Task: estimate the PBEsol result for monoclinic Fe8Co2Ga (#12).
Answer: mean spin polarization of the phonon-limited electrical conductivity 87 %, largest phonon-limited transport spin polarisation along any direction 90 %, magnitude of the mean phonon-limited current spin polarization 87 % and phonon-limited resistivity along the most conductive direction at 300 K 11.52 uOhm cm

Q: What does PBEsol give for Mn2Fe3Ga3 (Pmmm)?
A: The mean spin polarization of the phonon-limited electrical conductivity is 75 %, the largest phonon-limited transport spin polarisation along any direction is 83 %, the magnitude of the mean phonon-limited current spin polarization is 75 % and the phonon-limited resistivity along the most conductive direction at 300 K is 26.06 uOhm cm.

Task: estimate the PBEsol result for tetragonal MnPd6Tl (#107).
Answer: mean spin polarization of the phonon-limited electrical conductivity 71 %, largest phonon-limited transport spin polarisation along any direction 74 %, magnitude of the mean phonon-limited current spin polarization 71 % and phonon-limited resistivity along the most conductive direction at 300 K 15.85 uOhm cm

Q: What does PBEsol give for monoclinic Ni3Pt7 (#12)?
A: The mean spin polarization of the phonon-limited electrical conductivity is 27 %, the largest phonon-limited transport spin polarisation along any direction is 34 %, the magnitude of the mean phonon-limited current spin polarization is 27 % and the phonon-limited resistivity along the most conductive direction at 300 K is 10.65 uOhm cm.

Task: estimate the PBEsol result for Cr23C6-type Fe23B6 (Fm-3m).
Answer: mean spin polarization of the phonon-limited electrical conductivity 61 %, largest phonon-limited transport spin polarisation along any direction 61 %, magnitude of the mean phonon-limited current spin polarization 61 % and phonon-limited resistivity along the most conductive direction at 300 K 105.29 uOhm cm

Q: What does PBEsol give for trigonal Fe5Sn (#164)?
A: The mean spin polarization of the phonon-limited electrical conductivity is 73 %, the largest phonon-limited transport spin polarisation along any direction is 73 %, the magnitude of the mean phonon-limited current spin polarization is 73 % and the phonon-limited resistivity along the most conductive direction at 300 K is 11.34 uOhm cm.

Q: What does PBEsol give for tetragonal Co2B (dicobalt boride) (#140)?
A: The mean spin polarization of the phonon-limited electrical conductivity is 78 %, the largest phonon-limited transport spin polarisation along any direction is 84 %, the magnitude of the mean phonon-limited current spin polarization is 78 % and the phonon-limited resistivity along the most conductive direction at 300 K is 11.40 uOhm cm.

Q: What does PBEsol give for orthorhombic FeCo2Ni3Pt3 (#44)?
A: The mean spin polarization of the phonon-limited electrical conductivity is 87 %, the largest phonon-limited transport spin polarisation along any direction is 92 %, the magnitude of the mean phonon-limited current spin polarization is 87 % and the phonon-limited resistivity along the most conductive direction at 300 K is 3.71 uOhm cm.